Within HSE, the Sc_Mg-F_O complex in rock-salt MgO (charge +1, spin 1/2, about C2v symmetry, nucleus: Sc with 5 O at 2.12 to 2.20 Å and 1 F at 2.26 Å, part of the defect and with the most spin) (remark: transition-metal guests' couplings missed their lab check; the orbital term is left out, and may be large) is found to have a ⁴⁵Sc hyperfine tensor eigenvalue closest to zero of -96.8 MHz, a principal ⁴⁵Sc hyperfine coupling constant (second largest in magnitude) of -98.7 MHz, a largest-magnitude principal value of the ⁴⁵Sc hyperfine tensor of -222 MHz and a core spin-polarisation part of the isotropic HFCC of scandium-45 of -152 MHz.

The Ti_Si-Sc_Si complex in 4H-SiC in P63mc (4H polytype, charge 0, spin 1/2, on the quasi-cubic site of Si and the quasi-cubic site of Si, about C1 symmetry, nucleus: Sc with 4 C at 2.08 to 2.17 Å, part of the defect, 2.17 Å from the atom with the most spin) was studied in HSE (remark: transition-metal guests' couplings missed their lab check), where its ⁴⁵Sc hyperfine tensor eigenvalue closest to zero equals 30.6 MHz, its principal ⁴⁵Sc hyperfine coupling constant (second largest in magnitude) equals 33.2 MHz, its largest-magnitude principal value of the ⁴⁵Sc hyperfine tensor equals 125 MHz and its core spin-polarisation part of the isotropic HFCC of scandium-45 equals -14.6 MHz.